Compound; Space group; Method; Atomic volume [Å³ per atom]
Bi4S3OCl4; P3m1; rVV10; 27.3